Computed values

CaHfAl5Sb5 [Cm, no. 8], biaxial ε_∥ = -0.5%, (010) plane / GGA-PBEsol / near-Fermi-level density of states (DOS, window half-width ≈ 0.4 eV): 0.428 states/eV per atom / strain energy: 0.347 meV/atom / average in-plane stress (σ_xx + σ_yy)/2 (tensile > 0): -0.385 GPa
HfTa2C3 [Cmcm] / LDA (remark: doubtful) / near-Fermi-level density of states (DOS, window half-width ≈ 0.4 eV): 0.279 states/eV per atom